Formula	Space group	Case	Functional	Result
(001)-oriented TiV3O9 surface	C2/c	terminated by O over TiO	DFT (r2SCAN)	work function 7.4 eV
(110)-oriented BaGa2O4 surface	Cmc21	terminated by GaO2 over Ba	DFT (r2SCAN)	displacement of surface gallium atoms away from the middle of the slab -0.03 angstrom